BeMnAl₂O₆ in P1̄; r2SCAN+U; heat of formation -2.83 eV/atom
Ti₂Pt₃ in I4₁/a; DFT (PBE); volume 15.7 Å³/atom
Cr4Se4Cl3F in R3m; DFT (r2SCAN); computed Eg 1.69 eV
LiAuB₂S₅ in C222₁; TASK; computed difference between the minimum direct gap and the fundamental gap with the TASK functional 0.02 eV
SmScSb in I4/mmm; DFT (PBEsol); f-electron excitation energy to the unoccupied bands in the Hubbard-I approximation 5.6 eV
Pd₃Cu in Fm3̄m; DFT (PBE); ρ 10.80 g/cm3; cohesive energy per atom 3.66 eV/atom; total density of states (TDOS) at EF 1.44 per eV per atom
RbFeCl3 in C2/c; r2SCAN+U; ρ 3.13 g/cm3; energy relative to competing phases -18 meV per atom
SrRhAl₄Si₂ in P4/mmm, NM calculation; DFT (r2SCAN); heat of formation -0.58 eV/atom